Bi3SbSe2Te4, neutral tellurium antisite on the bismuth site (Te(Bi)) (site 2 of 3) in a sheet, 20-atom cell by PBE+D3(BJ) (remark: doubtful) -> workfunction 4.70 eV